First-principles data

Calculations on a (100)-oriented surface of Sc2Pt5Zn in Pbam (8.3 Å thin film) with WC (remark: doubtful: it includes the strain energy of another functional's geometry) yield an E_surf of 2.35 J m⁻².